Calculated properties

With PET-OMAD-S (machine-learned potential), we obtain for Mo2W2V7 (C2/m) a modulus of rigidity (Hill average) of 44.67 GPa, an E_VRH of 124.9 GPa, a Hill-averaged Poisson ratio of 0.398, a polycrystalline longitudinal sound velocity of 5.147 km s⁻¹, a S-wave velocity of the polycrystalline material of 2.115 km s⁻¹ and a θ_D^el of 296.8 K.
Calculations on Ni12Co3Fe (P4/mmm) with PET-OMat-S (machine-learned potential) yield a modulus of rigidity (Hill average) of 94.04 GPa, an E_VRH of 240.5 GPa, a c11 of 257.6 GPa, a c12 of 143.2 GPa, a c13 of 142.9 GPa and a c33 of 257.8 GPa.
Calculations on AlSiO3 (P-31m) with SevenNet-l3i5 (machine-learned potential) yield a modulus of rigidity (Hill average) of 70.61 GPa, an E_VRH of 177.1 GPa, a c11 of 328.6 GPa, a c12 of 96.66 GPa, a c13 of 49.38 GPa and a c33 of 140.2 GPa.
Calculations on SnSiCo6Ge4 (P6/mmm) with PET-OMat-S (machine-learned potential) yield a modulus of rigidity (Hill average) of 91.35 GPa, an E_VRH of 230.4 GPa, a c11 of 292.0 GPa, a c12 of 95.97 GPa, a c13 of 96.23 GPa and a c33 of 284.4 GPa.
Calculations on Zn3Mg2S3O2 (P1) with MACE-MPA-0+D3(BJ) (machine-learned potential) yield a modulus of rigidity (Hill average) of 27.38 GPa, an E_VRH of 73.67 GPa, a max. Γ phonon freq. (computed cell) of 478.2 cm⁻¹, an enthalpy of mixing ΔH_mix from the C2 end members Mg2Zn3O5 and Mg2Zn3S5 of 28.42 meV atom⁻¹, a Hill-averaged Poisson ratio of 0.345 and a polycrystalline longitudinal sound velocity of 5.549 km s⁻¹.
With DFT-PBEsol, we obtain for RbCsBr2F2 (Cmcm) a modulus of rigidity (Hill average) of 7.78 GPa, an E_VRH of 20.71 GPa, a max. Γ phonon freq. (computed cell) of 288.1 cm⁻¹, an enthalpy of mixing ΔH_mix from the I4/mmm end members RbBrF and CsBrF of 5.993 meV atom⁻¹, a Hill-averaged Poisson ratio of 0.330 and a polycrystalline longitudinal sound velocity of 2.743 km s⁻¹.
Calculations on SnHgNa2Se4 (I-4) with PET-OMAD-S (machine-learned potential) yield a modulus of rigidity (Hill average) of 5.34 GPa, an E_VRH of 14.92 GPa, a c11 of 40.57 GPa, a c12 of 24.47 GPa, a c13 of 23.59 GPa and a c33 of 21.27 GPa.
Calculations on Ir2NbTiY (I-4m2) with PET-OMAD-S (machine-learned potential) yield a modulus of rigidity (Hill average) of 44.74 GPa, an E_VRH of 122.7 GPa, a c11 of 213.1 GPa, a c12 of 137.4 GPa, a c13 of 119.4 GPa and a c33 of 250.3 GPa.
Calculations on SnGePt2O8 (Immm) with SevenNet-0 (machine-learned potential) yield a modulus of rigidity (Hill average) of 66.93 GPa, an E_VRH of 177.7 GPa, a max. Γ phonon freq. (computed cell) of 710.3 cm⁻¹, a Hill-averaged Poisson ratio of 0.327, a polycrystalline longitudinal sound velocity of 5.507 km s⁻¹ and a S-wave velocity of the polycrystalline material of 2.792 km s⁻¹.
Calculations on PdV2 (P4/nmm) with PET-OMat-S (machine-learned potential) yield a modulus of rigidity (Hill average) of 44.55 GPa, an E_VRH of 123.1 GPa, a c11 of 225.1 GPa, a c12 of 151.6 GPa, a c13 of 148.7 GPa and a c33 of 211.9 GPa.
Calculations on AuZr2Ge2 (P4/mbm) with PET-OMat-S (machine-learned potential) yield a modulus of rigidity (Hill average) of 51.92 GPa, an E_VRH of 136.9 GPa, a c11 of 156.3 GPa, a c12 of 108.4 GPa, a c13 of 105.3 GPa and a c33 of 179.1 GPa.
With PET-MAD-S 1.6 (machine-learned potential), we obtain for Ag8Y (I4/mmm) a modulus of rigidity (Hill average) of 26.27 GPa, an E_VRH of 71.40 GPa, a c11 of 123.5 GPa, a c12 of 51.45 GPa, a c13 of 74.78 GPa and a c33 of 113.0 GPa.
With PET-OMAD-S (machine-learned potential), we obtain for Ga3Al2N2As3 (R3m) a modulus of rigidity (Hill average) of 35.90 GPa, an E_VRH of 95.14 GPa, a c11 of 129.0 GPa, a c12 of 71.42 GPa, a c13 of 56.36 GPa and a c33 of 197.3 GPa.
Calculations on GaAl3Cu2Pt8La2 (Pm) with PET-OMat-S (machine-learned potential) yield a modulus of rigidity (Hill average) of 38.81 GPa, an E_VRH of 105.8 GPa, a max. Γ phonon freq. (computed cell) of 308.6 cm⁻¹, an enthalpy of mixing ΔH_mix from the R-3m end members LaPt4CuAl2 and LaPt4CuGa2 of -0.380 meV atom⁻¹, a Hill-averaged Poisson ratio of 0.364 and a polycrystalline longitudinal sound velocity of 3.821 km s⁻¹.
With SevenNet-l3i5 (machine-learned potential), we obtain for Au5ScY4 (P4/mmm) a modulus of rigidity (Hill average) of 21.42 GPa, an E_VRH of 59.45 GPa, a c11 of 107.5 GPa, a c12 of 74.11 GPa, a c13 of 78.75 GPa and a c33 of 117.3 GPa.
Calculations on HfTi3Cr2Si4 (Amm2) with SevenNet-0 (machine-learned potential) yield a modulus of rigidity (Hill average) of 58.19 GPa, an E_VRH of 156.3 GPa, a max. Γ phonon freq. (computed cell) of 503.3 cm⁻¹, a Hill-averaged Poisson ratio of 0.343, a polycrystalline longitudinal sound velocity of 6.337 km s⁻¹ and a S-wave velocity of the polycrystalline material of 3.099 km s⁻¹.
With PET-OMat-S (machine-learned potential), we obtain for CuIrLaCa (Amm2) a modulus of rigidity (Hill average) of 26.11 GPa, an E_VRH of 68.37 GPa, a Hill-averaged Poisson ratio of 0.309, a polycrystalline longitudinal sound velocity of 3.530 km s⁻¹, a S-wave velocity of the polycrystalline material of 1.855 km s⁻¹ and a θ_D^el of 214.8 K.
Calculations on ZnCd4Se2S2Te (C2) with Stillinger-Weber (force field) yield a modulus of rigidity (Hill average) of 30.80 GPa, an E_VRH of 78.55 GPa, a max. Γ phonon freq. (computed cell) of 410.2 cm⁻¹, an enthalpy of mixing ΔH_mix from the Imm2 end members Cd4ZnS4Te and Cd4ZnSe4Te of 4.662 meV atom⁻¹, a Hill-averaged Poisson ratio of 0.275 and a polycrystalline longitudinal sound velocity of 4.286 km s⁻¹.
With PET-MAD-S 1.6 (machine-learned potential), we obtain for BaSrAl4Ge4 (Cmmm) (remark: doubtful: it relaxed to a cell whose proportions differ from the given one's by over 8%) a modulus of rigidity (Hill average) of 21.53 GPa, an E_VRH of 56.21 GPa, a max. Γ phonon freq. (computed cell) of 344.9 cm⁻¹, a Hill-averaged Poisson ratio of 0.305, a polycrystalline longitudinal sound velocity of 4.127 km s⁻¹ and a S-wave velocity of the polycrystalline material of 2.186 km s⁻¹.
Calculations on GaGeSe (R-3m) with rVV10 yield a modulus of rigidity (Hill average) of 20.51 GPa, an E_VRH of 51.85 GPa, a c11 of 92.19 GPa, a c12 of 26.12 GPa, a c13 of 15.16 GPa and a c33 of 50.36 GPa.
Calculations on CdHgZn8S2Te8 (Cm) with Stillinger-Weber (force field) yield a modulus of rigidity (Hill average) of 22.32 GPa, an E_VRH of 59.55 GPa, a max. Γ phonon freq. (computed cell) of 392.7 cm⁻¹, an enthalpy of mixing ΔH_mix from the R3m end members HgZn4STe4 and CdZn4STe4 of -0.076 meV atom⁻¹, a Hill-averaged Poisson ratio of 0.334 and a polycrystalline longitudinal sound velocity of 3.920 km s⁻¹.
Calculations on Ag2KCs3Sb2 (Pm) with hybrid DFT (HSE06) yield a modulus of rigidity (Hill average) of 6.06 GPa, an E_VRH of 16.01 GPa, a Hill-averaged Poisson ratio of 0.320, a polycrystalline longitudinal sound velocity of 2.254 km s⁻¹, a S-wave velocity of the polycrystalline material of 1.159 km s⁻¹ and a θ_D^el of 111.8 K.
With MACE-MPA-0 (machine-learned potential), we obtain for CrMoRu6Al4 (Amm2) a modulus of rigidity (Hill average) of 127.8 GPa, an E_VRH of 326.8 GPa, a max. Γ phonon freq. (computed cell) of 322.2 cm⁻¹, an enthalpy of mixing ΔH_mix from the Cmmm end members CrRu3Al2 and MoRu3Al2 of -6.220 meV atom⁻¹, a Hill-averaged Poisson ratio of 0.279 and a polycrystalline longitudinal sound velocity of 6.951 km s⁻¹.
With MACE-MPA-0 (machine-learned potential), we obtain for GaAlRu4La4 (C2) a modulus of rigidity (Hill average) of 19.43 GPa, an E_VRH of 54.20 GPa, a max. Γ phonon freq. (computed cell) of 306.4 cm⁻¹, an enthalpy of mixing ΔH_mix from the C2/c end members La2Ru2Al and La2Ru2Ga of -1.387 meV atom⁻¹, a Hill-averaged Poisson ratio of 0.395 and a polycrystalline longitudinal sound velocity of 3.756 km s⁻¹.